## Mg4Au3Sn [R-3m]
r2SCAN results
distance between the nearest magnesium and gold atoms: 2.75 Å
distance between the nearest magnesium and tin atoms: 2.95 Å

## Na3Co3MnO8 (sodium cobalt manganese oxide) [R-3m, #166]
r²SCAN+U results
separation of the two highest valence bands in the VBM spin channel: 0.00 eV